Computed values

crystal  space group  system  functional  mean distance from C to 3 N neighbours (for the defect's C) [Å]  mean distance from O to 3 B neighbours (for the defect's O) [Å]
boron nitride (BN)  No. 216  C substitutional on B neighboring an O substitutional on N, charge state +1, C_3v symmetry  PBEsol at r²SCAN's lattice  1.446  1.537